First-principles data

| Formula | Space group | Case | Method | Result |
|---|---|---|---|---|
| half-Heusler titanium nickel stannide | - | - | hybrid DFT (HSE06) | computed band gap 0.61 eV |
| N4NiSc5 | P63/mmc | - | DFT (r2SCAN) | energy of formation -1.74 eV per atom |
| Fe2Pd | Immm | start: r²SCAN | G₀W₀@r2SCAN | lifetime of electrons at 2 eV by G0W0 2.4 fs; inelastic mean free path of electrons at 2 eV by G0W0 0.7 nm; lifetime of holes at 2 eV by G0W0 6.1 fs; inelastic mean free path of holes at 2 eV by G0W0 1.5 nm; inelastic mean free path of electrons at 5 eV by G0W0 1.1 nm; ratio of majority to minority electrons' paths at 2 eV by G0W0 32.1 |
| Cu3Ga2O6V | P63/mcm | - | r2SCAN+U | density 5.93 g/cm³; energy above competing phases 19 meV/atom |